Simulation summary

AlAu5Pd6 (space group No. 71) by DFT (r2SCAN) -> shortest Pd–Al bond length 2.57 Å, shortest Pd–Au bond length 2.71 Å
PtNiLa3 (space group No. 12) by DFT (r2SCAN) -> dNN(Ni–Ni) 2.63 Å, shortest La–Ni bond length 2.74 Å, shortest La–Pt bond length 2.91 Å
Am5Ru2O12 (space group C2/m) by DFT (r2SCAN) -> shortest Ru–O bond length 1.98 Å, shortest Am–O bond length 2.31 Å
Al8ScLa3 (space group No. 160) by DFT (r2SCAN) -> dNN(Al–Al) 2.77 Å, shortest Sc–Al bond length 3.26 Å, shortest La–Al bond length 3.27 Å
MgNiCm2O6 (space group R-3) by r2SCAN+U -> shortest Ni–O bond length 1.87 Å, shortest Mg–O bond length 2.02 Å, nearest-neighbour distance d(Cm–O) 2.34 Å
LiCrSi2O6 (space group P21/c) by r2SCAN+U -> shortest Si–O bond length 1.59 Å, shortest Cr–O bond length 1.92 Å, shortest Li–O bond length 2.04 Å
ReGd3O7 (space group No. 63) by DFT (r2SCAN) -> shortest Re–O bond length 1.95 Å, shortest Gd–O bond length 2.24 Å
Cs2KScBr6 (space group Fm-3m) by r2SCAN+rVV10 -> shortest Sc–Br bond length 2.63 Å, shortest K–Br bond length 3.05 Å, shortest Cs–Br bond length 4.03 Å
CeRb2CsI8 (space group No. 10) by r2SCAN+rVV10 -> shortest Ce–I bond length 3.01 Å, dNN(I–I) 3.24 Å, shortest Rb–I bond length 3.58 Å, shortest Cs–I bond length 4.02 Å
PuNiNaSe3 (space group No. 63) by DFT (r2SCAN) -> shortest Ni–Se bond length 2.39 Å, shortest Pu–Se bond length 2.84 Å, shortest Na–Se bond length 3.12 Å
Ni2SrS4 (space group No. 11) by DFT (r2SCAN) -> dNN(S–S) 2.11 Å, shortest Ni–S bond length 2.18 Å, shortest Sr–S bond length 3.01 Å
Bi3Sr6Sb (space group No. 14) by r2SCAN+rVV10 -> shortest Sr–Sb bond length 3.19 Å, shortest Sr–Bi bond length 3.24 Å
CaRh2TeO6 (space group R3) by DFT (r2SCAN) -> shortest Rh–O bond length 2.01 Å, shortest Te–O bond length 2.09 Å, shortest Ca–O bond length 2.32 Å
Y2Rh5Zn2Sn (space group P4/mbm) by DFT (r2SCAN) -> shortest Rh–Zn bond length 2.47 Å, shortest Y–Zn bond length 2.76 Å, shortest Rh–Sn bond length 2.77 Å
AlGa2Sr (space group No. 62) by DFT (r2SCAN) -> dNN(Ga–Ga) 2.54 Å, shortest Ga–Al bond length 2.61 Å, shortest Sr–Ga bond length 3.26 Å
In2AgY (space group No. 139) by DFT (r2SCAN) -> shortest Ag–In bond length 2.92 Å, shortest Y–Ag bond length 3.09 Å, shortest Y–In bond length 3.20 Å
Zn2O10Se2 (space group No. 14) by DFT (r2SCAN) -> dNN(O–O) 1.20 Å, shortest Se–O bond length 1.63 Å, shortest Zn–O bond length 1.93 Å
Mg2CdO6S (space group No. 2) by DFT (r2SCAN) -> shortest S–O bond length 1.47 Å, shortest Mg–O bond length 1.97 Å, shortest Cd–O bond length 2.12 Å
Ba2PdAgSb2 (space group P-6m2) by r2SCAN+rVV10 -> shortest Ag–Sb bond length 2.71 Å, shortest Pd–Sb bond length 2.71 Å, shortest Ba–Sb bond length 3.58 Å
V2AgAsO8 (space group No. 164) by DFT (r2SCAN) -> shortest V–O bond length 1.60 Å, shortest As–O bond length 1.81 Å, shortest Ag–O bond length 2.57 Å
Ni14PtAl (space group Amm2) by DFT (r2SCAN) -> dNN(Ni–Ni) 2.44 Å, shortest Pt–Al bond length 2.49 Å
ordered Rb0.5Li0.5MgCl3 (space group No. 15) by r2SCAN+rVV10 -> shortest Mg–Cl bond length 2.31 Å, shortest Li–Cl bond length 2.32 Å, shortest Rb–Cl bond length 3.15 Å
Ni3Sc2Ge (space group No. 194) by DFT (r2SCAN) -> shortest Ni–Ge bond length 2.44 Å, dNN(Ni–Ni) 2.44 Å, shortest Sc–Ni bond length 2.80 Å
Mn3Zr2 (space group No. 43) by DFT (r2SCAN) -> dNN(Mn–Mn) 2.59 Å, shortest Zr–Mn bond length 2.84 Å